Calculated properties

* cubic tungsten mononitride (Pm-3m), V_N–Br complex, Br coordination: 4 W + 8 N: r2SCAN (remark: not checked against measurements; the lowest interstitial has a host atom off its site, which may take a high barrier to reach; in the undisturbed crystal it would dissolve less, bind to vacancies much more strongly and perhaps move faster; the small cell strains the interstitial, raising its energy; the small cell strains the trapped impurity, raising its energy) binding energy Eb between the vacancy and the Br interstitial (zero-point vibrations omitted, positive if binding is favourable) 2.96 eV, vacancy trapping energy of interstitial bromine with zero-point correction (positive when trapping is favorable) 2.95 eV